First-principles data

With r²SCAN, we obtain for a neutral nitrogen interstitial defect (N_i) in PtNi6Ge (P-6m2, hexagonal) (24-atom cell, chemical potentials of the pure elements) a formation energy of 0.40 eV. With HSE, we obtain for a neutral vacancy on the niobium sublattice (VNb) (site 5 of 5) in Nb12Pd3In (Pmmm, orthorhombic) (32-atom cell, chemical potentials of the pure elements) (remark: doubtful: it includes the strain energy of another functional's geometry) a formation energy of 2.52 eV. With GGA-PBEsol, we obtain for a neutral antimony antisite on the indium site (SbIn) (next to 4 Sb) in In3Al3PSb5 (P3m1, trigonal) (36-atom cell, chemical potentials of the pure elements) (remark: doubtful: it includes the strain energy of another functional's geometry) a formation energy of 1.33 eV. With r2SCAN+rVV10, we obtain for a neutral vacancy on the oxygen sublattice (VO) (2-fold site) in SrTa2Nb2O6 (P4/mmm, tetragonal) (33-atom cell, chemical potentials of the pure elements) a formation energy of 5.80 eV. Calculations on a neutral gallium antisite on the hafnium site (GaHf) (site 1 of 2) in Hf4GaAsN2 (P-6m2, hexagonal) (32-atom cell, chemical potentials of the pure elements) with GGA-PBEsol yield a formation energy of 4.16 eV. Calculations on a neutral vacancy on the selenium sublattice (VSe) in Cr5Te6Se2 (C2/m, monoclinic) (26-atom cell, chemical potentials of the pure elements) with SevenNet-0 (machine-learned potential) yield a formation energy of 2.22 eV. With SOGGA, we obtain for a neutral tellurium antisite on the sulfur site (TeS) in Cd3ZnSTe3 (Amm2, orthorhombic) (32-atom cell, chemical potentials of the pure elements) (remark: doubtful: it includes the strain energy of another functional's geometry) a formation energy of -0.12 eV. With MACE-MPA-0 (machine-learned potential), we obtain for a neutral bismuth interstitial (Bi_i) in Mg4Bi3 (I-43d, cubic) (Bi-rich limit, 28-atom supercell) a formation energy of 1.42 eV. Calculations on a neutral Mg vacancy (8-fold site) in Mg3ZrPd4 (P4/mmm) (32-atom cell, from the pure elements) with r²SCAN yield a formation energy of 2.30 eV. With MACE-MPA-0+D3(BJ) (machine-learned potential), we obtain for a neutral lithium interstitial defect (Li_i) in Pb2ZrTiO6 (P4mm, tetragonal) (30-atom cell, chemical potentials of the pure elements) a formation energy of -0.50 eV. Calculations on a neutral Sr vacancy in SrCa4Ag2 (P21/m) (28-atom cell, from the pure elements) with HSE (remark: doubtful: it includes the strain energy of another functional's geometry) yield a formation energy of 1.29 eV. With HSE, we obtain for a neutral ytterbium interstitial (Yb_i) in YbPtSb (F-43m, cubic) (24-atom cell, chemical potentials of the pure elements) (remark: doubtful: it includes the strain energy of another functional's geometry) a formation energy of -0.80 eV. Calculations on a neutral Ga vacancy (site 4 of 4) in In2Ga4P5Sb (Cm) (36-atom cell, from the pure elements) with PET-OMat-S (machine-learned potential) yield a formation energy of 3.61 eV. Calculations on a neutral vacancy on the cobalt sublattice (VCo) (13-fold site) in Ti5Co6Cu (C2/m, monoclinic) (24-atom cell, chemical potentials of the pure elements) with r²SCAN yield a formation energy of 0.55 eV. Calculations on a neutral vacancy on the aluminum sublattice (VAl) (site 3 of 3) in La2AgCu3Al4 (P-4m2, tetragonal) (30-atom cell, chemical potentials of the pure elements) with GGA-PBEsol yield a formation energy of 1.62 eV. With GGA-PBEsol, we obtain for a neutral cadmium antisite on the zinc site (CdZn) (next to 1 S and 3 Se) in Cd2ZnSSe2 (P3m1, trigonal) (36-atom cell, chemical potentials of the pure elements) a formation energy of 0.16 eV. With PET-OMat-S (machine-learned potential), we obtain for a neutral Si vacancy (site 7 of 7) in SnSi7C2 (Cm) (30-atom cell, from the pure elements) a formation energy of 2.19 eV. With mBEEF, we obtain for a neutral vacancy on the niobium sublattice (VNb) in LiSc2NbO6 (R3, rhombohedral) (40-atom cell, chemical potentials of the pure elements) (remark: doubtful: it includes the strain energy of another functional's geometry) a formation energy of 16.11 eV. Calculations on a neutral iridium antisite on the niobium site (IrNb) (site 1 of 2) in Nb2Mo4IrAl (Pm, monoclinic) (32-atom cell, chemical potentials of the pure elements) with r²SCAN yield a formation energy of -0.21 eV. With HSE06+D3(BJ), we obtain for a neutral vacancy on the tin sublattice (VSn) (site 4 of 4) in Sn4S7Te (Pm, monoclinic) (24-atom cell, chemical potentials of the pure elements) (remark: doubtful: it includes the strain energy of another functional's geometry) a formation energy of 3.79 eV. With r²SCAN, we obtain for a neutral Ca vacancy in CaAu7 (Fm-3m) (32-atom cell, Au-rich) (remark: doubtful) a formation energy of 0.22 eV. With GGA-PBEsol, we obtain for a neutral Sn-on-Au antisite in SrAu4Sn (F-43m) (24-atom cell, from the pure elements) (remark: doubtful) a formation energy of 0.06 eV. With SevenNet-l3i5 (machine-learned potential), we obtain for a neutral vacancy on the oxygen sublattice (VO) in Ti3PtO (I4/mcm, tetragonal) (40-atom cell, chemical potentials of the pure elements) a formation energy of 4.08 eV. Calculations on a neutral indium antisite on the silver site (InAg) in La3RhAg2In3 (P31m, trigonal) (27-atom cell, chemical potentials of the pure elements) with HSE (remark: doubtful: it includes the strain energy of another functional's geometry) yield a formation energy of -0.57 eV.